DFT results

We ran r²SCAN on PdCu2Al3 [P4/mmm] (-0.8% biaxial strain in the (001) plane) (remark: doubtful) and found that its elastic strain energy is 0.667 meV atom⁻¹.
We ran OFR2 on BaCu$_3$O$_4$ [Cmmm, No. 65] (ε_[100] = -2.25%, uniaxial) (remark: doubtful) and found that its calculated band gap is 0.00 eV.